- KNaLaNbO₅(1 0 0) [P4/nmm], 11.5 Å thick film: DFT (r2SCAN) electron affinity 1.02 eV
- Rb₂SrSnTe₄(0 0 1) [I-42m], 15.9 Å thick film: PBEsol+D3(BJ) electron affinity 3.97 eV